Relaxed structures from a DFT study of interstitial Na at the coherent twin boundary on (111) in BP (F-43m); a rotation twin

They can include metastable forms, forms that only their symmetry keeps from distorting, and reference structures, such as a clean host or a free molecule. Many lattices were held, and may come from another functional. Learned potentials proposed many of the starting structures, and made any amorphous part.

A periodic cell with the fault and a point defect at one site (168 B, 1 Na and 168 P atoms, charge +1), relaxed in r2SCAN:
337
Lattice="9.6139 -5.5506 0 0 11.1011 0 0 0 36.678" pbc="T T T"
Na 3.209 1.852 0.636
P 7.998 -2.771 1.946
P 0.001 0 1.946
P 6.41 0 1.946
P 9.604 0.011 1.946
P 8.028 2.78 1.946
P 3.206 5.551 1.946
P 6.422 5.562 1.946
P 1.599 8.311 1.946
P 4.812 8.311 1.946
P 3.206 -0.091 2.011
P 1.524 2.822 2.011
P 4.888 2.822 2.011
B 6.41 -3.7 2.607
B 9.58 -3.704 2.624
B 4.829 -0.953 2.624
B 8.009 -0.923 2.606
B 6.446 1.846 2.624
B 8.016 4.628 2.606
B 1.59 4.658 2.624
B 4.822 4.659 2.625
B 0.001 7.401 2.607
B 3.206 7.398 2.606
B 1.582 10.148 2.624
B 3.206 1.851 2.734
P 6.41 -3.7 4.574
P 9.605 -3.703 4.586
P 4.814 -0.932 4.586
P 8.012 -0.925 4.573
P 6.42 1.848 4.586
P 3.205 1.85 4.642
P 1.6 4.635 4.586
P 4.811 4.636 4.586
P 8.013 4.626 4.573
P 0.001 7.401 4.574
P 3.205 7.4 4.573
P 1.596 10.169 4.586
B 6.415 -1.853 5.233
B 9.612 -1.849 5.229
B 1.592 0.919 5.242
B 4.819 0.919 5.242
B 8.018 0.922 5.233
B 3.205 3.714 5.242
B 6.412 3.702 5.23
B 9.609 3.698 5.233
B 1.603 6.482 5.233
B 4.808 6.482 5.233
B 8.007 6.473 5.233
B 3.205 9.249 5.23
P 3.205 -1.851 7.191
P 6.412 -1.852 7.193
P 1.596 0.922 7.199
P 4.813 0.922 7.199
P 8.014 0.924 7.193
P -0.001 3.701 7.191
P 3.205 3.707 7.199
P 6.411 3.701 7.191
P 9.611 3.699 7.193
P 1.602 6.479 7.193
P 4.807 6.479 7.193
P 8.009 6.474 7.193
B 4.808 -2.774 7.845
B 8.012 -2.777 7.845
B 3.205 -0.001 7.844
B 6.414 -0.002 7.848
B 1.601 2.776 7.844
B 4.808 2.776 7.844
B 8.011 2.774 7.845
B 9.61 5.548 7.848
B 0.002 5.551 7.845
B 3.205 5.556 7.848
B 6.408 5.551 7.845
B 1.602 8.327 7.845
P 4.807 -2.774 9.829
P 8.012 -2.776 9.829
P 3.204 0 9.829
P 6.411 -0.001 9.831
P 1.602 2.776 9.829
P 4.807 2.776 9.829
P 8.011 2.775 9.829
P 9.612 5.55 9.83
P 0.001 5.551 9.829
P 3.204 5.553 9.83
P 6.408 5.551 9.829
P 1.602 8.327 9.829
B 8.011 -4.626 10.485
B 6.41 -1.851 10.485
B 3.204 -1.85 10.485
B 1.601 0.925 10.484
B 4.807 0.925 10.484
B 8.012 0.925 10.485
B 0 3.7 10.485
B 3.204 3.701 10.484
B 6.409 3.7 10.485
B 1.602 6.476 10.485
B 4.807 6.476 10.485
B -0.001 9.25 10.485
P 8.011 -4.625 12.443
P 6.409 -1.85 12.443
P 3.204 -1.85 12.442
P 1.602 0.925 12.442
P 4.807 0.925 12.442
P 8.011 0.925 12.443
P 0 3.7 12.442
P 3.204 3.701 12.442
P 6.409 3.7 12.442
P 1.602 6.476 12.443
P 4.806 6.476 12.443
P -0.001 9.251 12.443
B 6.409 -3.7 13.093
B 1.602 -0.925 13.093
B 4.806 -0.925 13.092
B 8.011 -0.925 13.093
B -0.001 1.85 13.092
B 3.204 1.85 13.092
B 6.409 1.85 13.092
B 1.602 4.626 13.092
B 4.806 4.626 13.093
B 8.011 4.625 13.093
B -0.001 7.401 13.093
B 3.204 7.401 13.093
P 6.408 -3.7 15.053
P 1.601 -0.925 15.053
P 4.806 -0.925 15.053
P 8.011 -0.925 15.053
P -0.001 1.85 15.053
P 3.204 1.85 15.053
P 6.408 1.85 15.053
P 1.601 4.625 15.053
P 4.806 4.626 15.053
P 8.011 4.625 15.053
P -0.001 7.401 15.053
P 3.204 7.401 15.053
B 9.613 -5.551 15.704
B 4.806 -2.775 15.704
B 8.011 -2.775 15.704
B 3.204 0 15.704
B 6.408 0 15.704
B 1.601 2.775 15.704
B 4.806 2.775 15.704
B 8.011 2.775 15.704
B -0.001 5.551 15.704
B 3.204 5.551 15.704
B 6.408 5.551 15.704
B 1.601 8.326 15.704
P 9.613 -5.551 17.664
P 4.806 -2.775 17.664
P 8.01 -2.775 17.664
P 3.204 0 17.664
P 6.408 0 17.664
P 9.613 0 17.664
P 1.601 2.775 17.664
P 4.806 2.775 17.664
P 8.01 2.775 17.664
P 3.203 5.551 17.664
P 6.408 5.551 17.664
P 1.601 8.326 17.664
B 8.01 -4.625 18.315
B 3.203 -1.85 18.315
B 6.408 -1.85 18.315
B 9.613 -1.85 18.315
B 1.601 0.925 18.315
B 4.806 0.925 18.315
B 8.01 0.925 18.315
B 3.203 3.7 18.315
B 6.408 3.7 18.315
B 9.613 3.7 18.315
B 1.601 6.476 18.315
B 4.806 6.476 18.315
P 8.01 -4.625 20.275
P 3.203 -1.85 20.275
P 6.408 -1.85 20.275
P 9.613 -1.85 20.275
P 1.601 0.925 20.275
P 4.806 0.925 20.275
P 8.01 0.925 20.275
P 3.203 3.701 20.275
P 6.408 3.7 20.275
P 9.613 3.7 20.275
P 1.601 6.476 20.275
P 4.806 6.476 20.275
B 6.408 -3.7 20.927
B 9.613 -3.7 20.927
B 1.601 -0.925 20.927
B 4.806 -0.925 20.927
B 8.01 -0.925 20.927
B 3.203 1.85 20.927
B 6.408 1.85 20.927
B 9.613 1.85 20.927
B 1.601 4.625 20.927
B 4.806 4.625 20.927
B 8.01 4.626 20.927
B 3.203 7.401 20.927
P 6.408 -3.7 22.886
P 9.613 -3.7 22.886
P 1.601 -0.925 22.886
P 4.806 -0.925 22.886
P 8.01 -0.925 22.886
P 3.204 1.85 22.886
P 6.408 1.85 22.886
P 9.613 1.85 22.886
P 1.601 4.625 22.886
P 4.806 4.625 22.886
P 8.011 4.626 22.886
P 3.204 7.401 22.886
B 4.806 -2.775 23.538
B 8.01 -2.775 23.538
B -0.001 0 23.538
B 3.204 0 23.538
B 6.408 0 23.538
B 9.613 0 23.538
B 1.601 2.775 23.538
B 4.806 2.775 23.538
B 8.01 2.775 23.538
B 3.204 5.55 23.538
B 6.408 5.55 23.538
B 1.601 8.326 23.538
P 4.806 -2.775 25.496
P 8.011 -2.775 25.496
P 0 0 25.496
P 3.204 0 25.497
P 6.408 0 25.496
P 1.602 2.775 25.496
P 4.806 2.775 25.496
P 8.011 2.775 25.496
P -0.001 5.55 25.496
P 3.204 5.55 25.496
P 6.409 5.551 25.496
P 1.602 8.326 25.496
B 8.011 -4.625 26.15
B 6.408 -1.85 26.149
B 8.011 0.925 26.149
B 3.204 3.7 26.15
B 1.602 6.475 26.149
B 4.806 6.475 26.149
B 0 9.251 26.15
B 3.204 -1.85 26.15
B 1.602 0.925 26.15
B 4.806 0.925 26.15
B -0.001 3.7 26.15
B 6.408 3.7 26.15
P 8.012 -4.625 28.132
P 3.204 -1.851 28.133
P 6.408 -1.85 28.132
P 1.602 0.925 28.133
P 4.806 0.925 28.133
P 8.011 0.926 28.132
P -0.001 3.7 28.134
P 3.204 3.7 28.133
P 6.409 3.701 28.133
P 1.602 6.475 28.132
P 4.807 6.475 28.132
P 0 9.251 28.132
B 8.01 -2.775 28.79
B 0.001 0 28.79
B 3.204 0 28.792
B 6.408 0 28.79
B 9.612 0.001 28.79
B 1.602 2.775 28.792
B 4.807 2.775 28.792
B 8.013 2.776 28.79
B 3.204 5.55 28.79
B 6.41 5.551 28.79
B 1.602 8.324 28.79
B 4.807 8.324 28.79
P 8.009 -2.774 30.746
P 0.001 0 30.745
P 3.205 -0.002 30.749
P 6.408 0 30.745
P 9.611 0.002 30.746
P 1.601 2.776 30.749
P 4.808 2.776 30.749
P 8.015 2.777 30.746
P 3.205 5.549 30.745
P 6.412 5.552 30.746
P 1.603 8.323 30.746
P 4.807 8.322 30.746
B 6.41 -3.7 31.403
B 9.61 -3.698 31.397
B 4.808 -0.93 31.397
B 8.009 -0.923 31.399
B 3.205 1.85 31.404
B 6.414 1.852 31.397
B 1.599 4.628 31.397
B 4.811 4.628 31.397
B 8.015 4.628 31.399
B 0 7.401 31.403
B 3.205 7.397 31.399
B 1.602 10.171 31.397
P 6.41 -3.7 33.365
P 9.604 -3.696 33.354
P 4.809 -0.936 33.354
P 8.006 -0.921 33.358
P 3.205 1.85 33.366
P 6.421 1.854 33.354
P 1.594 4.633 33.354
P 4.816 4.633 33.354
P 8.019 4.629 33.357
P 0.001 7.401 33.365
P 3.205 7.393 33.358
P 1.601 10.165 33.354
B 8.01 -4.625 34.023
B 6.411 -1.852 34.024
B 9.604 -1.844 34.009
B 1.59 0.918 33.99
B 4.821 0.918 33.99
B 8.015 0.926 34.023
B 3.205 3.716 33.99
B 6.421 3.707 34.009
B 1.602 6.478 34.024
B 4.809 6.478 34.024
B 0 9.249 34.023
B 3.205 9.239 34.009
P 1.527 0.881 35.929
P 4.886 0.881 35.929
P 3.206 3.79 35.928
P 8.005 -4.619 35.99
P 6.409 -1.86 35.99
P 9.558 -1.817 35.969
P 8.021 0.931 35.99
P 6.468 3.734 35.968
P 1.594 6.48 35.99
P 4.817 6.48 35.99
P 0.002 9.241 35.99
P 3.206 9.186 35.969
B 3.206 -0.121 36.609
B 1.498 2.837 36.609
B 4.916 2.838 36.609
B 7.999 -2.777 36.655
B 6.443 -0.018 36.653
B 9.61 0.013 36.655
B 8.026 2.773 36.655
B 9.583 5.533 36.653
B 3.206 5.588 36.653
B 6.415 5.564 36.655
B 1.595 8.316 36.655
B 4.817 8.316 36.656

A periodic cell with the fault and a point defect at one site (168 B, 1 Na and 168 P atoms, charge +1), relaxed in r2SCAN:
337
Lattice="9.6139 -5.5506 0 0 11.1011 0 0 0 36.678" pbc="T T T"
P 0 0 1.733
P 4.812 -2.778 1.931
P 8 -2.756 1.919
P 3.227 0.001 1.919
P 6.409 0.001 1.931
P 1.614 2.795 1.919
P 4.802 2.773 1.931
P 8.001 2.756 1.919
P 0 5.556 1.931
P 3.205 5.551 1.931
P 6.387 5.551 1.919
P 1.613 8.307 1.919
B 1.657 -0.956 2.547
B 0 1.913 2.547
B 7.958 4.595 2.547
B 6.413 -3.702 2.593
B 4.818 -0.93 2.592
B 8.011 -0.912 2.592
B 3.201 1.848 2.593
B 6.399 1.844 2.592
B 1.603 4.638 2.592
B 4.796 4.62 2.592
B 0 7.406 2.593
B 3.215 7.395 2.592
Na 0.002 0 3.9
P 6.394 -3.691 4.563
P 1.765 -1.018 4.628
P 4.836 -0.929 4.561
P 8.001 -0.898 4.561
P 6.392 1.827 4.561
P 3.221 1.86 4.562
P 0 2.038 4.628
P 7.85 4.533 4.627
P 4.778 4.622 4.561
P 1.614 4.653 4.561
P 0 7.383 4.562
P 3.223 7.378 4.561
B 6.423 -1.845 5.226
B 4.805 0.912 5.226
B 8.001 0.934 5.226
B 3.192 3.705 5.226
B 1.613 6.485 5.226
B 4.81 6.462 5.226
B 7.962 -4.596 5.264
B 3.305 -1.907 5.263
B 1.653 0.955 5.264
B 6.311 3.644 5.262
B 0 3.816 5.263
B 0.001 9.193 5.264
P 8.002 -4.62 7.208
P 3.225 -1.862 7.215
P 6.412 -1.849 7.191
P 1.612 0.93 7.208
P 4.807 0.921 7.191
P 8.008 0.926 7.191
P 0 3.724 7.215
P 3.202 3.702 7.191
P 6.389 3.689 7.215
P 1.605 6.477 7.191
P 4.807 6.472 7.191
P 0 9.24 7.208
B 0 0 7.84
B 6.409 0 7.847
B 3.205 5.55 7.847
B 4.821 -2.783 7.859
B 8.012 -2.767 7.853
B 3.212 -0.005 7.852
B 1.602 2.784 7.853
B 4.794 2.767 7.859
B 8.004 2.771 7.853
B 6.402 5.546 7.853
B 0 5.566 7.859
B 1.61 8.321 7.852
P 4.812 -2.779 9.839
P 8.012 -2.772 9.836
P 0 0 9.829
P 3.207 -0.003 9.836
P 6.409 0 9.833
P 1.602 2.779 9.836
P 4.801 2.772 9.839
P 8.008 2.773 9.836
P 6.406 5.548 9.836
P 0 5.557 9.839
P 3.204 5.55 9.833
P 1.605 8.324 9.836
B 8.011 -4.626 10.486
B 3.207 -1.853 10.491
B 6.41 -1.849 10.492
B 1.602 0.925 10.486
B 4.807 0.923 10.492
B 8.009 0.925 10.492
B 0 3.703 10.491
B 3.203 3.701 10.492
B 6.406 3.698 10.491
B 1.604 6.476 10.492
B 4.806 6.473 10.492
B -0.001 9.25 10.486
P 8.011 -4.626 12.446
P 3.205 -1.851 12.449
P 6.409 -1.85 12.45
P 1.602 0.925 12.446
P 4.807 0.924 12.45
P 8.01 0.925 12.45
P 0 3.701 12.449
P 3.203 3.701 12.45
P 6.408 3.699 12.449
P 1.603 6.475 12.45
P 4.806 6.474 12.45
P -0.001 9.251 12.446
B 6.409 -3.701 13.097
B 1.602 -0.926 13.096
B 4.807 -0.926 13.099
B 8.011 -0.925 13.1
B -0.001 1.85 13.096
B 3.204 1.849 13.097
B 6.408 1.849 13.099
B 1.602 4.625 13.099
B 4.806 4.625 13.1
B 8.011 4.625 13.097
B -0.001 7.4 13.097
B 3.204 7.4 13.099
P 6.409 -3.701 15.058
P 1.601 -0.926 15.058
P 4.806 -0.926 15.059
P 8.011 -0.925 15.059
P -0.001 1.85 15.058
P 3.204 1.849 15.058
P 6.408 1.85 15.059
P 1.602 4.625 15.059
P 4.806 4.625 15.059
P 8.011 4.625 15.058
P -0.001 7.401 15.058
P 3.204 7.4 15.059
B 4.806 -2.776 15.709
B 8.011 -2.776 15.709
B 3.204 -0.001 15.709
B 6.408 -0.001 15.71
B 1.601 2.774 15.709
B 4.806 2.774 15.709
B 8.011 2.775 15.709
B 3.204 5.55 15.71
B 6.409 5.55 15.709
B -0.001 5.55 15.709
B 1.602 8.325 15.709
B -0.001 11.1 15.708
P 4.807 -2.776 17.669
P 8.011 -2.776 17.669
P 0 0 17.669
P 3.204 -0.001 17.669
P 6.409 0 17.67
P 1.602 2.775 17.669
P 4.806 2.775 17.669
P 8.011 2.775 17.669
P 0 5.55 17.669
P 3.204 5.55 17.67
P 6.409 5.55 17.669
P 1.602 8.326 17.669
B 8.011 -4.626 18.32
B 3.204 -1.851 18.32
B 6.409 -1.851 18.32
B 1.602 0.924 18.32
B 4.806 0.924 18.32
B 8.011 0.925 18.32
B 0 3.7 18.32
B 3.204 3.7 18.32
B 6.409 3.7 18.32
B 1.602 6.475 18.32
B 4.807 6.475 18.32
B 0 9.25 18.32
P 8.012 -4.626 20.28
P 3.205 -1.851 20.28
P 6.409 -1.851 20.28
P 1.602 0.925 20.28
P 4.807 0.925 20.28
P 8.011 0.925 20.28
P 0 3.7 20.28
P 3.205 3.7 20.28
P 6.409 3.7 20.28
P 1.602 6.475 20.28
P 4.807 6.475 20.28
P 0 9.251 20.28
B 6.409 -3.701 20.931
B 1.602 -0.926 20.931
B 4.807 -0.926 20.931
B 8.012 -0.926 20.931
B 0 1.85 20.931
B 3.204 1.85 20.931
B 6.409 1.85 20.931
B 1.602 4.625 20.931
B 4.807 4.625 20.931
B 8.011 4.625 20.931
B 0 7.4 20.931
B 3.205 7.4 20.931
P 6.41 -3.7 22.891
P 1.603 -0.925 22.891
P 4.807 -0.925 22.891
P 8.012 -0.925 22.891
P 0.001 1.85 22.891
P 3.205 1.85 22.891
P 6.41 1.85 22.891
P 1.603 4.625 22.891
P 4.807 4.625 22.891
P 8.012 4.625 22.891
P 0 7.401 22.891
P 3.205 7.401 22.891
B 4.807 -2.775 23.542
B 8.012 -2.776 23.542
B 0 0 23.542
B 3.205 0 23.542
B 6.41 0 23.542
B 1.603 2.775 23.542
B 4.807 2.775 23.542
B 8.012 2.775 23.542
B 0 5.55 23.542
B 3.205 5.55 23.542
B 6.41 5.55 23.542
B 1.603 8.326 23.542
P 4.808 -2.775 25.501
P 8.012 -2.775 25.501
P 0.001 0 25.501
P 3.205 0 25.5
P 6.41 0 25.501
P 1.603 2.776 25.501
P 4.808 2.776 25.501
P 8.012 2.776 25.501
P 0.001 5.551 25.501
P 3.205 5.551 25.501
P 6.41 5.551 25.501
P 1.603 8.326 25.501
B 8.012 -4.625 26.154
B 3.205 -1.85 26.153
B 6.41 -1.85 26.154
B 1.603 0.925 26.154
B 4.808 0.925 26.154
B 8.012 0.925 26.154
B 0.001 3.701 26.154
B 3.205 3.701 26.154
B 6.41 3.701 26.154
B 1.603 6.476 26.154
B 4.807 6.476 26.154
B 0.001 9.251 26.154
P 8.012 -4.625 28.137
P 3.205 -1.849 28.136
P 6.409 -1.849 28.137
P 1.603 0.926 28.137
P 4.808 0.926 28.137
P 8.012 0.926 28.137
P 0 3.701 28.136
P 3.205 3.701 28.137
P 6.41 3.701 28.136
P 1.603 6.476 28.137
P 4.807 6.476 28.137
P 0 9.252 28.137
B 4.807 -2.774 28.794
B 8.012 -2.774 28.794
B 0 0.001 28.795
B 3.205 0.001 28.794
B 6.41 0.001 28.795
B 1.603 2.776 28.794
B 4.808 2.776 28.794
B 8.012 2.776 28.794
B 0.001 5.55 28.794
B 3.205 5.551 28.795
B 6.41 5.551 28.794
B 1.603 8.326 28.794
P 4.805 -2.773 30.75
P 4.809 2.777 30.75
P 0 5.549 30.75
P 8.011 -2.774 30.75
P 0 0.001 30.752
P 3.206 0.001 30.75
P 6.409 0.001 30.752
P 1.603 2.777 30.75
P 8.012 2.775 30.75
P 3.205 5.551 30.752
P 6.409 5.552 30.75
P 1.603 8.326 30.75
B 6.407 -3.698 31.4
B 1.604 -0.925 31.403
B 4.807 -0.924 31.405
B 8.012 -0.925 31.405
B 0 1.852 31.403
B 3.208 1.853 31.4
B 6.41 1.851 31.405
B 1.603 4.626 31.405
B 4.808 4.627 31.405
B 8.011 4.626 31.403
B 0 7.398 31.4
B 3.204 7.402 31.405
P 6.403 -3.696 33.358
P 1.605 -0.926 33.361
P 4.807 -0.923 33.365
P 8.011 -0.925 33.365
P 0 1.854 33.361
P 3.211 1.855 33.358
P 6.41 1.851 33.365
P 1.603 4.625 33.365
P 4.807 4.628 33.365
P 8.009 4.625 33.361
P 0 7.395 33.358
P 3.203 7.401 33.365
B 8.004 -4.62 34.003
B 3.206 -1.85 34.02
B 6.407 -1.848 34.019
B 1.61 0.931 34.003
B 4.809 0.927 34.019
B 8.012 0.924 34.019
B 0 3.703 34.02
B 3.207 3.703 34.019
B 6.408 3.701 34.02
B 1.602 6.475 34.019
B 4.805 6.478 34.019
B 0 9.243 34.003
P 7.994 -4.615 35.955
P 3.207 -1.851 35.982
P 6.406 -1.847 35.98
P 1.62 0.936 35.955
P 4.811 0.928 35.98
P 8.011 0.922 35.98
P 0 3.704 35.982
P 3.208 3.703 35.98
P 6.407 3.7 35.982
P 1.602 6.472 35.98
P 4.803 6.478 35.98
P 0 9.231 35.955
B 0 0.001 36.521
B 4.808 -2.775 36.643
B 8.008 -2.769 36.633
B 3.211 0.001 36.633
B 6.409 0.001 36.642
B 1.606 2.782 36.633
B 4.806 2.776 36.643
B 8.009 2.771 36.633
B 0 5.553 36.643
B 3.205 5.552 36.642
B 6.403 5.552 36.633
B 1.605 8.321 36.633

A periodic cell with the fault and a point defect at one site (168 B, 1 Na and 168 P atoms, charge +1), relaxed in r2SCAN:
337
Lattice="9.6139 -5.5506 0 0 11.1011 0 0 0 36.678" pbc="T T T"
P 8.011 -2.777 1.926
P 3.204 -0.002 1.926
P 6.409 -0.002 1.925
P 1.601 2.773 1.926
P 4.806 2.773 1.926
P 8.011 2.774 1.926
P -0.001 5.549 1.926
P 3.204 5.549 1.925
P 6.409 5.549 1.926
P 1.601 8.324 1.926
P 4.806 8.324 1.926
P -0.001 11.099 1.927
B 4.806 -0.927 2.577
B 8.011 -0.927 2.578
B -0.001 1.848 2.579
B 3.204 1.848 2.579
B 6.408 1.848 2.578
B 1.602 4.624 2.578
B 4.806 4.624 2.577
B 8.011 4.624 2.579
B -0.001 7.399 2.579
B 3.204 7.399 2.578
B 6.409 7.399 2.579
B 1.602 10.174 2.579
P 4.807 -0.927 4.536
P 8.011 -0.927 4.536
P -0.001 1.849 4.539
P 3.204 1.848 4.538
P 6.408 1.848 4.536
P 1.602 4.624 4.536
P 4.806 4.624 4.536
P 8.011 4.624 4.539
P -0.001 7.399 4.538
P 3.204 7.399 4.536
P 6.409 7.399 4.538
P 1.602 10.174 4.539
B 6.409 -1.851 5.189
B 1.602 0.923 5.192
B 4.807 0.923 5.189
B 8.01 0.923 5.189
B 0 3.7 5.189
B 3.204 3.7 5.189
B 6.408 3.698 5.189
B 1.602 6.474 5.189
B 4.806 6.474 5.189
B 8.011 6.474 5.192
B -0.001 9.249 5.192
B 3.205 9.249 5.189
P 6.409 -1.85 7.147
P 4.807 0.923 7.147
P 8.01 0.923 7.147
P -0.001 3.702 7.147
P 3.204 3.7 7.147
P 6.406 3.697 7.146
P 1.603 6.474 7.147
P 4.805 6.473 7.147
P 3.207 9.248 7.146
P 1.603 0.924 7.151
P 8.01 6.475 7.151
P 0 9.249 7.151
B 8.011 -2.772 7.8
B 3.208 -0.004 7.8
B 6.409 -0.001 7.806
B 1.602 2.778 7.8
B 4.803 2.772 7.802
B 8.007 2.772 7.8
B 3.204 5.549 7.806
B 6.405 5.547 7.8
B 0 5.554 7.802
B 1.606 8.322 7.8
B 4.81 8.322 7.802
B 0 11.1 7.807
P 4.814 -2.78 9.784
P 8.01 -2.764 9.781
P 0 -0.001 9.793
P 3.215 -0.005 9.781
P 6.409 -0.001 9.792
P 1.604 2.786 9.781
P 4.8 2.771 9.785
P 8.002 2.767 9.781
P 3.204 5.55 9.792
P 6.398 5.545 9.781
P 0 5.558 9.784
P 1.611 8.318 9.781
B 7.998 -4.619 10.422
B 3.215 -1.857 10.442
B 1.616 0.932 10.422
B 0 3.712 10.442
B 6.398 3.694 10.442
B 0 9.235 10.422
B 6.409 -1.848 10.455
B 4.809 0.924 10.455
B 8.01 0.923 10.455
B 3.205 3.702 10.455
B 1.604 6.473 10.455
B 4.804 6.474 10.455
P 7.935 -4.581 12.358
P 3.262 -1.883 12.398
P 6.411 -1.84 12.419
P 4.815 0.919 12.419
P 8.002 0.921 12.419
P 1.68 0.97 12.358
P 3.204 3.711 12.419
P 6.353 3.668 12.398
P 0 3.766 12.398
P 1.612 6.472 12.419
P 4.799 6.47 12.419
P 0 9.161 12.358
B 1.709 -0.986 13.038
B 0 1.972 13.038
B 7.906 4.564 13.039
B 6.378 -3.681 13.082
B 4.821 -0.923 13.084
B 8.003 -0.914 13.084
B 6.405 1.837 13.084
B 3.237 1.869 13.082
B 1.612 4.636 13.084
B 4.794 4.628 13.084
B 0 7.364 13.082
B 3.21 7.388 13.084
Na 0.001 0 13.743
P 6.41 -3.7 15.052
P 1.683 -0.971 15.118
P 4.823 -0.929 15.053
P 8.009 -0.909 15.052
P 6.399 1.84 15.053
P 0.001 1.943 15.117
P 3.205 1.851 15.052
P 1.607 4.642 15.052
P 4.792 4.622 15.053
P 7.932 4.58 15.118
P 0.001 7.402 15.052
P 3.217 7.39 15.053
B 4.811 -2.776 15.712
B 7.991 -2.746 15.731
B 3.241 0.005 15.731
B 6.41 0.001 15.713
B 7.998 2.743 15.731
B 1.624 2.804 15.73
B 4.805 2.774 15.712
B 0.001 5.555 15.712
B 3.205 5.551 15.713
B 6.375 5.556 15.731
B 1.617 8.294 15.731
B 0.001 0.001 15.841
P 4.809 -2.774 17.679
P 8.006 -2.766 17.692
P 0.001 0.001 17.749
P 3.216 0.003 17.692
P 6.41 0.001 17.68
P 1.61 2.784 17.692
P 4.807 2.776 17.679
P 8.01 2.767 17.692
P 0.001 5.553 17.679
P 3.206 5.552 17.681
P 6.4 5.554 17.692
P 1.606 8.317 17.692
B 8.001 -4.617 18.349
B 3.208 -1.85 18.336
B 6.405 -1.846 18.34
B 1.615 0.933 18.349
B 4.813 0.929 18.34
B 8.013 0.92 18.34
B 0.001 3.705 18.336
B 3.211 3.705 18.34
B 6.408 3.7 18.335
B 1.604 6.471 18.34
B 4.803 6.48 18.34
B 0.001 9.239 18.349
P 8.007 -4.62 20.308
P 3.207 -1.849 20.299
P 6.408 -1.847 20.301
P 1.61 0.93 20.308
P 4.811 0.928 20.301
P 8.013 0.923 20.301
P 0.001 3.703 20.299
P 3.209 3.703 20.301
P 6.409 3.701 20.299
P 1.604 6.474 20.301
P 4.805 6.479 20.301
P 0.001 9.246 20.308
B 6.406 -3.696 20.955
B 1.605 -0.924 20.951
B 4.807 -0.922 20.952
B 8.012 -0.925 20.952
B 0.001 1.853 20.951
B 3.21 1.854 20.955
B 6.412 1.852 20.952
B 1.604 4.626 20.952
B 4.809 4.629 20.952
B 8.011 4.626 20.95
B 0.001 7.397 20.955
B 3.204 7.402 20.952
P 6.409 -3.698 22.914
P 1.604 -0.924 22.912
P 4.808 -0.923 22.913
P 8.013 -0.924 22.913
P 0.001 1.852 22.912
P 3.208 1.853 22.914
P 6.411 1.852 22.912
P 1.604 4.626 22.913
P 4.809 4.628 22.913
P 8.012 4.627 22.912
P 0.001 7.4 22.914
P 3.205 7.403 22.913
B 4.807 -2.773 23.564
B 8.012 -2.774 23.563
B 0.001 0.001 23.562
B 3.206 0.002 23.563
B 6.411 0.002 23.563
B 1.604 2.777 23.563
B 4.809 2.777 23.564
B 8.013 2.776 23.563
B 0.001 5.551 23.564
B 3.206 5.552 23.563
B 6.41 5.552 23.563
B 1.603 8.327 23.563
P 4.807 -2.774 25.523
P 8.013 -2.774 25.522
P 0.001 0.001 25.522
P 3.206 0.001 25.523
P 6.41 0.001 25.522
P 1.604 2.776 25.522
P 4.809 2.777 25.523
P 8.013 2.776 25.522
P 0.001 5.551 25.523
P 3.206 5.552 25.522
P 6.41 5.552 25.522
P 1.603 8.327 25.522
B 8.013 -4.625 26.174
B 3.205 -1.849 26.175
B 6.41 -1.849 26.174
B 1.603 0.926 26.174
B 4.808 0.926 26.174
B 8.013 0.926 26.174
B 0.001 3.701 26.175
B 3.206 3.701 26.174
B 6.41 3.701 26.175
B 1.603 6.476 26.174
B 4.808 6.477 26.174
B 0.001 9.252 26.174
P 8.012 -4.625 28.158
P 3.205 -1.85 28.158
P 6.41 -1.85 28.158
P 1.603 0.925 28.158
P 4.808 0.925 28.158
P 8.012 0.925 28.158
P 0.001 3.701 28.158
P 3.205 3.701 28.158
P 6.41 3.701 28.158
P 1.603 6.476 28.158
P 4.807 6.476 28.158
P 0.001 9.251 28.158
B 4.808 -2.775 28.814
B 8.012 -2.775 28.814
B 0.001 0 28.814
B 3.205 0 28.814
B 6.41 0 28.814
B 1.603 2.775 28.814
B 4.808 2.775 28.814
B 8.012 2.775 28.814
B 0.001 5.551 28.814
B 3.205 5.551 28.814
B 6.41 5.551 28.814
B 1.603 8.326 28.814
P 4.807 -2.776 30.771
P 8.012 -2.776 30.771
P 0 -0.001 30.771
P 3.205 0 30.771
P 6.409 -0.001 30.771
P 1.603 2.775 30.771
P 4.807 2.775 30.771
P 8.012 2.775 30.771
P 0 5.55 30.771
P 3.205 5.55 30.771
P 6.41 5.55 30.771
P 1.603 8.325 30.771
B 6.409 -3.701 31.422
B 1.602 -0.926 31.422
B 4.807 -0.926 31.422
B 8.012 -0.926 31.422
B 0 1.849 31.422
B 3.205 1.85 31.422
B 6.409 1.85 31.422
B 1.602 4.625 31.422
B 4.807 4.625 31.422
B 8.012 4.625 31.422
B 0 7.4 31.422
B 3.205 7.4 31.422
P 4.807 -0.926 33.382
P 8.011 -0.926 33.382
P 0 1.849 33.382
P 3.204 1.849 33.382
P 6.409 1.849 33.382
P 1.602 4.624 33.382
P 4.807 4.624 33.382
P 8.011 4.624 33.382
P 0 7.4 33.382
P 3.204 7.4 33.382
P 6.409 7.399 33.381
P 1.602 10.175 33.382
B 6.409 -1.852 34.033
B 1.602 0.924 34.033
B 4.807 0.924 34.033
B 8.011 0.924 34.033
B 0 3.699 34.033
B 3.204 3.699 34.033
B 6.409 3.699 34.033
B 1.602 6.474 34.033
B 4.807 6.474 34.033
B 8.011 6.474 34.033
B 0 9.25 34.033
B 3.204 9.25 34.033
P 6.409 -1.852 35.993
P 1.602 0.924 35.993
P 4.806 0.923 35.993
P 8.011 0.924 35.992
P -0.001 3.699 35.993
P 3.204 3.699 35.993
P 6.409 3.699 35.993
P 1.602 6.474 35.993
P 4.806 6.474 35.992
P 8.011 6.474 35.993
P -0.001 9.249 35.993
P 3.204 9.249 35.993
B 8.011 -2.777 36.645
B 3.204 -0.002 36.645
B 6.409 -0.002 36.644
B 1.602 2.774 36.645
B 4.806 2.774 36.645
B 8.011 2.774 36.645
B -0.001 5.549 36.645
B 3.204 5.549 36.644
B 6.409 5.549 36.645
B 1.602 8.324 36.645
B 4.807 8.324 36.644
B -0.001 11.1 36.645
